DFT results

1. CaNiO2 (Fd-3m): r2SCAN+U largest atomic magnetic moment 1.70 Bohr magnetons, magnetisation μ0M 0.52 T, energy gain of the FM state over the most stable alternative spin configuration 3 meV per magnetic atom
2. Mn3ZnO4 (P-43m): r2SCAN+U largest atomic magnetic moment 4.02 Bohr magnetons, magnetisation μ0M 0.00 T, energy gain of the FM state over the most stable alternative spin configuration -131 meV per magnetic atom
3. V2NiCu (P21/m): r²SCAN largest atomic magnetic moment 1.72 Bohr magnetons, magnetisation μ0M 0.00 T, abs(P(EF)) 0.00 %
4. Cu2KCl4F (P2_1/m): r²SCAN largest atomic magnetic moment 0.60 Bohr magnetons, magnetisation μ0M 0.00 T, energy gain of the FM state over the most stable alternative spin configuration -49 meV per magnetic atom
5. ScFe2SbS5 (C2/m): r2SCAN+rVV10 largest atomic magnetic moment 3.40 Bohr magnetons, magnetisation μ0M 0.00 T, energy gain of the FM state over the most stable alternative spin configuration -61 meV per magnetic atom
6. SnCr3La (P2_1/m): r²SCAN largest atomic magnetic moment 3.07 Bohr magnetons, magnetisation μ0M 0.00 T, abs(P(EF)) 0.00 %
7. Cr8B (Cmcm): r²SCAN largest atomic magnetic moment 2.46 Bohr magnetons, magnetisation μ0M 0.00 T, abs(P(EF)) 0.00 %
8. Mo3AlN5 (C222_1): r²SCAN largest atomic magnetic moment 0.91 Bohr magnetons, magnetisation μ0M 0.00 T, abs(P(EF)) 0.00 %, energy gain of the FM state over the most stable alternative spin configuration -18 meV per magnetic atom